DFT results

At the DFT (PBE) level, the (11-20) surface plane of SrMgSeTe in R3m, no. 160 (slab thickness = 8.7 Å) shows an ionization energy of 4.58 eV. According to DFT (PBEsol), the (001) surface plane of galena (PbS) (slab thickness = 8.9 Å) has an ionization energy of 4.42 eV. As measured, PbS (Fm-3m) has an ionisation energy of 5 eV (photoemission threshold). According to PBEsol+U, a sheet of CrOCl in Pmmn, no. 59 (N = 2 layers) has an ionization energy of 6.62 eV. According to DFT (PBE), the (100) surface of SnGeO4 in Pmn21 (9.3 Å film) has an ionization energy of 6.68 eV. According to DFT (PBE), a sheet of GeSSe (remark: doubtful) has an ionization energy of 5.93 eV. According to DFT (PBE), the (010) surface of InGa3As4 in Cm (10.4 Å film) has an ionization energy of 5.02 eV. According to DFT (PBEsol), the (11-20) surface plane of In4NP3 in R3m, no. 160 (slab thickness = 8.1 Å) has an ionization energy of 5.21 eV. At the DFT (PBE) level, a (110) film of HgTe (approximately 14 Å thick, with S on the outermost Te sites) shows an ionization energy of 5.24 eV. At the DFT (PBE) level, the (10-10) surface plane of wurtzite AlN (slab thickness = 8.1 Å) shows an ionization energy of 5.62 eV. Experimentally, AlN (P63mc) has an ionisation energy of 9.5 eV (air-exposed epitaxial film, unchanged after sputter and anneal, synchrotron ARUPS). According to HSE06@PBE, the (10-10) surface plane of NaNbS2 in P63/mmc, no. 194 (slab thickness = 5.9 Å) has an ionization energy of 4.32 eV. At the HSEsol level, the (100) surface plane of YSc2InN4 in I-4m2, no. 119 (slab thickness = 11.6 Å) shows an ionization energy of 4.33 eV. At the DFT (PBEsol) level, the (010) surface of CdPbO2 in P21/m (8.0 Å film) shows an ionization energy of 5.20 eV. According to LAK, the (11-20) surface plane of LaBiS3 in P3m1, no. 156 (slab thickness = 9.2 Å) has an ionization energy of 5.47 eV. At the rev-vdW-DF2 level, a sheet of Ge2SbBiS5 in P3m1, no. 156 (1 monolayer) (remark: doubtful) shows an ionization energy of 5.96 eV. According to r2SCAN+D4, the (111) surface of C in Fd-3m (8.2 Å film, hydrogen-capped) has an ionization energy of 3.73 eV. According to DFT (PBEsol), the (110) surface plane of cubic BAs in F-43m, no. 216 (slab thickness = 16.9 Å) has an ionization energy of 5.08 eV.